Computed values

Task: estimate the r2SCAN+rVV10 result for initially pristine ZrN (100), with 2.4 N per nm² replaced by O (0.84 nm² cell) (remark: from a provisional projection).
Answer: ICOHP(O-Zr), mean for added O bonded to 5 Zr -2.49 eV and mean ICOBI per O–Zr bond, added O with 5 Zr neighbors 0.32